Relaxed structures from a DFT study of the reaction SiCl4* → SiCl3* + Cl* on Si-terminated MnP-type RhSi(011) (axes b < a < c) precovered with 3.8 CH2CHCH2 per nm²

They can include metastable forms and reference structures, such as a clean host or a free molecule. Learned potentials proposed many of the starting structures, and made any amorphous part.

A slab (C18H30Rh48Si48), relaxed in rev-vdW-DF2 with the first 48 atoms held:
144
Lattice="13.2151 0 0 -5.5688 11.9845 0 0 0 27.5" pbc="T T F"
Si 12.645 1.027 6
Si 5.431 1.414 6
Si 7.949 4.023 6
Si 0.735 4.41 6
Si 3.253 7.019 6
Si 9.255 7.406 6
Si -1.443 10.016 6
Si 4.559 10.403 6
Rh 10.353 0.718 6.726
Rh 1.421 2.201 6.726
Rh 5.657 3.714 6.726
Rh 9.94 5.197 6.726
Rh 0.961 6.71 6.726
Rh 5.244 8.194 6.726
Rh -3.735 9.707 6.726
Rh 0.548 11.19 6.726
Rh 3.475 0.243 6.992
Rh 7.711 1.756 6.992
Rh -1.221 3.239 6.992
Rh 3.015 4.752 6.992
Rh 7.298 6.235 6.992
Rh -1.681 7.748 6.992
Rh 2.602 9.231 6.992
Rh 6.838 10.744 6.992
Si 3.701 2.543 7.718
Si 9.702 2.93 7.718
Si -0.995 5.539 7.718
Si 5.006 5.926 7.718
Si 7.524 8.535 7.718
Si 0.31 8.922 7.718
Si 2.828 11.531 7.718
Si -4.386 11.918 7.718
Si 0.161 2.173 8.795
Si 6.162 2.559 8.795
Si 8.68 5.169 8.795
Si 1.466 5.556 8.795
Si 3.984 8.165 8.795
Si -3.23 8.552 8.795
Si -0.712 11.161 8.795
Si 5.289 11.548 8.795
Rh 6.848 0.35 9.521
Rh 11.084 1.863 9.521
Rh 2.152 3.346 9.521
Rh 6.388 4.859 9.521
Rh -2.544 6.343 9.521
Rh 1.692 7.856 9.521
Rh 5.975 9.339 9.521
Rh -3.004 10.852 9.521
Rh 4.219 1.383 9.746
Rh 8.44 2.929 9.732
Rh -0.463 4.386 9.709
Rh 3.741 5.93 9.704
Rh 8.075 7.407 9.742
Rh 3.38 10.406 9.747
Rh 7.565 11.925 9.695
Rh -0.946 8.942 9.781
Si 8.234 9.72 10.446
Si 9.136 0.709 10.543
Si 1.937 1.073 10.495
Si 4.413 3.722 10.454
Si 10.469 4.061 10.472
Si -0.289 6.725 10.467
Si 5.751 7.08 10.47
Si 1.109 10.062 10.477
Si 5.668 0.411 11.634
Si 11.612 0.781 11.684
Si 0.95 3.384 11.688
Si 6.932 3.779 11.71
Si 9.473 6.365 11.696
Si 2.254 6.799 11.695
Si 4.744 9.393 11.713
Si -2.502 9.76 11.686
Rh 7.113 6.131 12.147
Rh 6.818 10.525 12.128
Rh 7.706 1.563 12.232
Rh -1.389 3.128 12.2
Rh 3.019 4.579 12.169
Rh 2.407 9.15 12.238
Rh -1.703 7.54 12.325
Rh 3.356 0.108 12.374
Rh 0.683 1.109 12.43
Rh 4.969 2.578 12.388
Rh 9.191 4.115 12.424
Rh 0.3 5.557 12.351
Rh 4.501 7.114 12.449
Rh 8.774 8.508 12.439
Rh -0.272 10.108 12.428
Rh 4.13 11.539 12.618
Si 2.653 2.369 13.247
Si -1.964 5.234 13.229
Si 0.57 7.903 13.214
Si 6.496 8.277 13.223
Si -4.269 10.898 13.222
Si 1.826 11.31 13.248
Si 9.894 1.993 13.272
Si 5.214 4.902 13.269
C 4.21 0.085 14.409
C -0.446 10.94 14.485
H 4.712 1.042 14.607
C -1.511 7.365 14.591
H 6.106 11.932 14.577
C 8.556 8.817 14.715
C 10.602 0.038 14.786
H 4.725 9.883 14.801
H -0.916 10.008 14.831
H 9.266 7.999 14.868
H -2.109 8.234 14.886
C 4.273 10.87 14.891
C -2.119 6.024 14.956
C -0.038 7.537 14.973
C 7.132 8.478 15.037
C -4.168 10.191 15.02
C 0.958 11.193 14.959
H -2.266 11.965 15.009
C 10.095 1.411 15.091
C 2.422 2.697 15.145
H 6.698 2.863 15.222
H 2.084 3.747 15.176
C 5.561 4.746 15.174
H 10.021 6.097 15.178
C 6.777 3.937 15.438
H 0.401 6.609 15.372
H -3.127 10.19 15.379
H 3.318 10.909 15.41
H 1.358 10.301 15.467
H 6.624 0.086 15.621
H 9.105 1.385 15.573
H 3.42 2.655 15.61
H 4.662 4.293 15.619
H 5.66 5.77 15.57
H 7.044 7.51 15.553
H 6.618 9.26 15.614
H 10.79 2.019 15.681
H -0.273 3.015 15.744
H 0.118 8.339 15.714
H -4.802 10.745 15.731
C 1.468 1.803 15.849
C 7.962 4.428 15.827
H -1.615 5.515 15.795
H 8.834 3.79 15.974
H 8.088 5.493 16.039
C 0.176 2.074 16.074
H 1.864 0.845 16.202
H -0.466 1.365 16.598
